First-principles data

Task: estimate the PET-OMat-S (machine-learned potential) result for CaNi4O8 in R-3m (-1.5% uniaxial strain along [0001], other dimensions held) (remark: without LO-TO splitting).
Answer: maximum zone-center phonon frequency (no LO-TO splitting) 622 cm⁻¹

Task: estimate the GGA-PBEsol result for Li5CuO4 in C2/m (-1% biaxial strain in the (100) plane) (remark: without LO-TO splitting).
Answer: maximum zone-center phonon frequency (no LO-TO splitting) 645 cm⁻¹

Q: What does rVV10 give for SnGe2S5Te in P1 (on the lattice of Hf2SnS5Te) (remark: without LO-TO splitting)?
A: The maximum zone-center phonon frequency (no LO-TO splitting) is 300 cm⁻¹.

Q: What does HSE give for BaGeN2 in P4/nmm (remark: without LO-TO splitting)?
A: The maximum zone-center phonon frequency (no LO-TO splitting) is 735 cm⁻¹.

Q: What does rVV10 give for VWSe3Te in P3m1 (remark: without LO-TO splitting)?
A: The maximum zone-center phonon frequency (no LO-TO splitting) is 319 cm⁻¹.

Task: estimate the r²SCAN result for Co2NbSi2 in I4/mmm (+0.8% biaxial strain in the (100) plane) (remark: without LO-TO splitting).
Answer: maximum zone-center phonon frequency (no LO-TO splitting) 546 cm⁻¹

Task: estimate the GGA-PBEsol result for Ca3Ru2Au in P4/mmm (remark: without LO-TO splitting).
Answer: maximum zone-center phonon frequency (no LO-TO splitting) 254 cm⁻¹

Task: estimate the GGA-PBEsol result for MgTiRhGa in F-43m (remark: without LO-TO splitting).
Answer: maximum zone-center phonon frequency (no LO-TO splitting) 341 cm⁻¹

Q: What does MACE-MPA-0 (machine-learned potential) give for Ge3Te in P4/mmm (remark: without LO-TO splitting)?
A: The maximum zone-center phonon frequency (no LO-TO splitting) is 120 cm⁻¹.

Q: What does GGA-PBEsol give for Y3ScO6 in R-3 (-2% uniaxial strain along [11-20]) (remark: without LO-TO splitting)?
A: The maximum zone-center phonon frequency (no LO-TO splitting) is 639 cm⁻¹.

Task: estimate the PET-OMAD-S (machine-learned potential) result for monoclinic WO3 in P2_1/c (at 5 GPa) (remark: without LO-TO splitting).
Answer: maximum zone-center phonon frequency (no LO-TO splitting) 1049 cm⁻¹

Q: What does r²SCAN give for Sc2InN3 in P2_1/m (remark: without LO-TO splitting)?
A: The maximum zone-center phonon frequency (no LO-TO splitting) is 638 cm⁻¹.